Al3Rh5 [Cmmm, No. 65] by PET-MAD-S 1.6 (machine-learned potential) (remark: without LO-TO splitting) => highest phonon wavenumber at q = 0 (without LO–TO splitting) 385 cm-1
Ag2HfS8Y2Zr [C2/m, No. 12] by r²SCAN => atomic volume 23 A^3/atom
Fe3In [Pm-3n], on the lattice of Fe3Cd by r2SCAN+rVV10 => net spin moment 2.0 μB/atom
Al3CuPtRh [Pmm2, No. 25] by PET-OMat-S (machine-learned potential) => lowest Γ-point phonon frequency excluding acoustic modes (imaginary reported as negative) -143.7 cm-1
AlIrZr [P-62m, No. 189], in the ZrIrSn lattice by r2SCAN+SOC => density of states within about 0.2 eV of the Fermi energy 0.601 states/eV per atom
BiIn2Te [R-3m, No. 166] by LDA => atomic volume 28 A^3/atom
WC-type CMo by OFR2 => atomic volume 10 A^3/atom
chalcopyrite As2CdGe, (110) biaxial strain, ε∥ = +1.5%, ε⊥ = 0 by HSE06 => computed band gap Eg 0.4 eV; vs lab value: unstrained As2CdGe (I-42d): band gap = 0.53 eV